Computed values

compound, symmetry, case, method, remark, "b(⁹¹Zr) (axial hf coupling, A∥ = a + 2b) [MHz]"
monoclinic ZrO2, P21/c, "Nb on Zr's site next to a vacancy of O, charge +2, spin 1/2, on the O site with 3 Zr at a mean 2.09 Å, about C1 symmetry, nucleus: Zr with 7 O at 2.05 to 2.28 Å, 3.4 Å from the atom with the most spin", DD-PBE0 on HSE06 geometries, hardly checked against measurements for such a metal; the isotropic part lacks core polarization, -0.91